Simulation summary

Q: What does DFT-LDA give for tetragonal Ba3V2O7 (No. 139) (spins ferromagnetic)?
A: The density of states within about 0.4 eV of the Fermi level is 0.371 states/eV per atom, the spin polarisation near the Fermi level is 14.76 % and the largest spin moment on one atom is 0.304 μB.

Task: estimate the DFT (PBEsol) result for monoclinic V3SnO8 (No. 3) (+0.75% biaxial strain in the (100) plane).
Answer: density of states within about 0.4 eV of the Fermi level 0.442 states/eV per atom, spin polarisation near the Fermi level 88.56 %, largest spin moment on one atom 1.128 μB, energy relative to the unstrained cell 0.943 meV/atom and mean in-plane stress, positive in tension 2.242 GPa